Simulation summary

[Ta(OH)₃(H₂O)₃]²⁺(aq) ⇌ [Ta(OH)₄(H₂O)₂]⁺(aq) + H⁺(aq) | PBE0-D3(BJ)/SMD//B3LYP-D4 with no outer waters and a literature proton hydration energy (remark: the same calculation in ωB97M-V/SMD missed its lab check; the method's mean absolute error on like measurements is 4.1 log units) | dissociation constant (pKa, 25 °C) -7.3
Σ85 (13 1 0)[001] symmetric tilt grain boundary in bcc W | r2SCAN meta-GGA | largest interstitial void radius, measured to the nearest nucleus 2.37 Å
free pair of neutral palladium and silver atoms, energies in the center-of-mass system, collision at zero impact parameter, lowest state found | scalar-relativistic CCSD(T) (remark: not checked against measurements) | minimum approach distance at an energy of 3 eV 1.915 Å | minimum approach distance at an energy of 10 eV 1.702 Å | minimum approach distance at an energy of 100 eV 1.194 Å
the gas-phase ion-pair formation e⁻ + Al(nBu)Cl2 → AlCl2⁻ + nBu⁺ (rearranged) + e⁻ | ωB97M-V//ωB97X-D3(BJ) (remark: not checked against measurements) | thermochemical onset at 0 K 8.05 eV